According to v2-sregTM, triclinic Pd2BiO4 (No. 2) has a density of states within about 0.4 eV of the Fermi level of 0.223 states/eV per atom.

According to hybrid DFT (HSE06), Se on the I site (Se_I) in rhombohedral RbSr2O6I (No. 148) (1 in 4) has a calculated widest gap near the Fermi level of 3.220 eV, a calculated gap between filled and empty levels of 0.998 eV, a net spin moment of the cell of 1 μB and a largest spin moment on one atom of 0.165 μB.

At the rev-vdW-DF2 level, a neutral Sc vacancy (6-fold site) in Sc2CoSi2 (C2/m) (30-atom cell) shows a density of states within about 0.4 eV of the Fermi level of 0.650 states/eV per atom.

At the DFT (PBEsol) level, Pt on the Fe site (Pt_Fe) in B2 iron monosilicide (1 in 16) shows a substitution energy of 1.91 eV.

According to hybrid DFT (HSE06), the monoclinic Ta2NiGe (010) surface (No. 11) (5.4 Å film) has a calculated band gap of 0.23 eV.

At the DFT (LDA) level, Ag3Cu2 (I4/mmm) shows a density of states within about 0.2 eV of the Fermi level of 0.287 states/eV per atom.

At the DFT (r2SCAN) level, Nb substituting for Zr in HfZrAg2 (P4mm) (25% Nb) shows a density of states within about 0.4 eV of the Fermi level of 0.507 states/eV per atom.

According to DFT (PBEsol), the neutral Ta vacancy (V_Ta) in orthorhombic LaTaN2O (No. 26) (40-atom cell, from the pure elements) has a defect formation energy of 13.19 eV.

According to DFT (r2SCAN), monoclinic Pd10ZnAg (No. 12) has a bulk modulus of 172 GPa.

At the DFT (r2SCAN) level, CaPtAl (P4/nmm) shows a density of states within about 0.2 eV of the Fermi level of 0.501 states/eV per atom.

According to DD-RSH-CAM, a neutral Cl-on-Se antisite in C3Se2Cl4 (P21/m) (36-atom cell) (remark: doubtful) has a calculated widest gap near the Fermi level of 1.958 eV.

According to DFT (r2SCAN), B substituting for Ge (site 2 of 3) in SnGe3Te4 (Pm) (1 in 12) (remark: doubtful: it includes the strain energy of another functional's geometry) has a substitution energy of 2.37 eV.

According to HSE12, the trigonal Ga3N2P (11-20) surface (No. 156) (5.1 Å film) has an ionization energy of 5.85 eV.

At the DFT (LDA) level, a neutral Cd-on-Te antisite (site 2 of 4) in Cd2STe (R3m) (48-atom cell) shows a largest spin moment on one atom of 0.000 μB.

According to hybrid DFT (HSE06), the trigonal Au3In3BiSb2 (11-20) surface (No. 156) (9.3 Å film) has a work function of 4.30 eV.

At the PET-OMat-S (machine-learned potential) level, YNiSn (P-62m) shows an elastic constant C44 of 64.07 GPa, a Poisson's ratio (Hill average) of 0.283, a longitudinal speed of sound in a polycrystal of 4.597 km/s, a transverse speed of sound in a polycrystal of 2.528 km/s and an elastic Debye temperature of 308.6 K.

According to HISS, the (10-10) surface of Ca2Au6Sb (P-3m1) (11.0 Å film) has a density of states within about 0.2 eV of the Fermi level of 0.279 states/eV per atom.

At the DFT (PBEsol) level, a neutral interstitial C atom (C_i) in NbO-type molybdenum mononitride (24-atom cell, Mo-rich) shows a defect formation energy of 0.13 eV.

At the DFT (r2SCAN) level, the tetragonal Pb3SnSe4 (110) surface (No. 123) (15.1 Å film) (remark: doubtful) shows a surface energy of 0.16 J/m2.

At the DFT (PBEsol) level, the cubic PtGeTe (001) surface (No. 198) (6.3 Å film) shows a work function of 4.41 eV.

At the r2SCAN+rVV10 level, As on the Mo site (As_Mo) in alpha-molybdenum trioxide (No. 62) (12.5% As) shows a lattice constant a of 13.76 Å, a lattice constant b of 3.673 Å, a lattice constant c of 3.879 Å, a mean distance from the doped site to its 4 nearest neighbours of 1.776 Å and a change in volume per atom of -0.917 %.

At the SG4 level, Te on the Sb site (Te_Sb) (site 2 of 2) in a sheet of InSbSe (1 in 12) (remark: doubtful) shows a work function of 3.66 eV.

According to HISS, the tetragonal K2OsO2Cl4 (101) surface (No. 139) (10.8 Å film) has a calculated smallest direct gap of 4.181 eV.

According to optB88-vdW, the (100) surface of SrPdRuGe2 (I-4m2) (6.3 Å film) has a density of states within about 0.2 eV of the Fermi level of 0.582 states/eV per atom.

According to EAM (force field), tetragonal Zr2Ag3 (No. 139) (remark: doubtful: it relaxed to a cell whose proportions differ from the given one's by over 8%) has an elastic constant C11 of 105.8 GPa, an elastic constant C12 of 107.7 GPa, an elastic constant C13 of 101.1 GPa, an elastic constant C33 of 113.0 GPa and an elastic constant C44 of 55.91 GPa.

Experiment gives undoped ZnGeAs2 (I-42d) a band gap of 1.15 eV. According to r2SCAN+D3(BJ)-ATM, Ta substituting for Ge in chalcopyrite ZnGeAs2 (I-42d) (10% Ta) has a calculated widest gap near the Fermi level of 0.509 eV and a calculated gap between filled and empty levels of 0.509 eV.

At the DFT (r2SCAN) level, SrCaTa2N2O4 (Pm) shows an energy of formation of -2.68 eV/atom.

At the DFT (PBEsol) level, the (110) surface of MgHf4Zn5 (P4/mmm) (4.6 Å film) shows a surface energy of 1.69 J/m2.

At the HSE06+D3(BJ) level, a neutral Se-on-S antisite defect (Se_S) in trigonal TaPtSSe3 (No. 156) (24-atom cell, from the pure elements) (remark: doubtful: it includes the strain energy of another functional's geometry) shows a defect formation energy of 0.29 eV.

According to PET-MAD-S 1.6 (machine-learned potential), a neutral Pt-on-Ru antisite defect (Pt_Ru) in tetragonal RuRh2Pt (No. 119) (32-atom cell, from the pure elements) has a defect formation energy of -0.37 eV.

According to HSEsol, monoclinic GaAl3P3As (No. 6) has a calculated widest gap near the Fermi level of 1.923 eV and a calculated gap between filled and empty levels of 1.923 eV.

At the DFT (LDA) level, PuIn (P4/mmm) shows a density of states within about 0.2 eV of the Fermi level of 2.311 states/eV per atom, a mean Fermi velocity of 1.807 10⁵ m/s, a spin polarisation near the Fermi level of 76.35 % and a largest spin moment on one atom of 5.065 μB.